Simulation summary

| Crystal | Symmetry | System | Theory | Remark | Magnetic moment [μ_B/atom] | expt. |
|---|---|---|---|---|---|---|
| FeOsBi₂I₂ | No. 10 | -1.5% biaxial strain in the (100) plane | DFT-PBEsol | - | 0.1 | - |
| Fe₂CoNi₃B₆ | No. 38 | - | DFT-PBEsol | - | 0.2 | - |
| D023 MnPd₃ | - | - | DFT-PBE | - | 1.2 | - |
| CaMnSi₃O₈ | No. 7 | - | DFT (r2SCAN) | - | 0.4 | - |
| Y₂Mo₂O₇ | No. 227 | - | SCAN | - | 0.4 | - |
| Fe₂RuPd | No. 47 | - | RPBE | - | 1.2 | - |
| L10 NiMn | No. 123 | - | DFT-PBE | - | 2.2 | - |
| CoNiO₂ | No. 166 | -1.2% biaxial strain in the (0001) plane | DFT-PBE | - | 0.2 | - |
| CoFe | R-3m | on the lattice of PtFe | revPBE | - | 2.3 | unstrained CoFe (CsCl type (B2), Pm-3m): saturation moment per atom = 2.35 μB (atomically ordered) |
| La₂CrO₄ | No. 139 | - | DFT-PBEsol | - | 0.4 | - |
| potassium trifluoromanganate | No. 74 | - | DFT (r2SCAN) | - | 0.0 | - |
| TiCo2Ni | P4/mmm | on the lattice of FeCo2Ni | DFT-PBEsol | - | 0.4 | - |
| NiAs-type chromium(II) telluride | - | - | hybrid DFT (HSE06) | - | 2.0 | saturation moment per atom = 1.25 μB |
| MgCo₂O₃ | No. 156 | - | DFT-PBEsol | - | 1.0 | - |
| KNa4CoO4 | Pmn21 | - | DFT (r2SCAN) | - | 0.0 | - |
| Sr₂FeBiO₆ | No. 225 | - | RPBE | not the ground state | 0.3 | - |
| cubic monostrontium ruthenate | No. 221 | - | DFT-PBEsol | doubtful | 0.3 | SrRuO3 (perovskite): saturation moment per atom = 0.32 μB (approximate, ground state) |
| BiSmCuO₄ | No. 107 | - | DFT (r2SCAN) | - | 0.7 | - |
| SrMgNi₄O₈ | No. 119 | spins ferromagnetic | DFT-PBEsol | - | 0.3 | - |
| Pb₂TiNbO₆ | No. 123 | - | LAK | - | 0.1 | - |
| maricite NaMnPO4 | Pnma | - | r²SCAN+rVV10 | not the ground state | 0.7 | - |
| Cr₅P₄I₄ | No. 156 | - | hybrid DFT (HSE06) | - | 1.1 | - |
| HfCoNiSi₂ | No. 119 | - | DFT-PBE | - | 0.1 | - |
| TbIrSi₂ | No. 71 | -1% uniaxial strain along [100] | DFT-PBE | - | 1.5 | - |